{"compound": "LiTaO3", "space_group": "C2/m", "method": "PBE", "theoretical band gap Eg [eV]": 4.31, "experiment": "LiTaO3 (R3c): band gap = 4.7 eV"}
{"compound": "ZrSn3S8", "space_group": "C2/m", "system": "2D slab, 2 layers", "method": "LDA", "theoretical band gap Eg [eV]": 0.60}
{"compound": "GeTiO3", "space_group": "R-3", "method": "HSE06", "theoretical band gap Eg [eV]": 1.95}
{"compound": "Cd2Zn4S3Se3", "space_group": "Cm", "method": "PBEsol0", "theoretical band gap Eg [eV]": 2.67}
{"compound": "In2GaAl2As5", "space_group": "R3m", "method": "PBE", "remark": "doubtful: the gap is so narrow that the bands may be crossed or inverted", "theoretical band gap Eg [eV]": 0.03}
{"compound": "Cd4As2S", "space_group": "P3m1", "system": "(11-20) surface plane, 8.9 Å film", "method": "PBE", "theoretical band gap Eg [eV]": 0.98}
{"compound": "PbSnSSe", "space_group": "R3m", "method": "HSE06", "theoretical band gap Eg [eV]": 0.43}
{"compound": "Pd5Ni", "space_group": "P-3m1", "system": "(10-10) surface plane, 4.8 Å film", "method": "PBE", "theoretical band gap Eg [eV]": 0.00}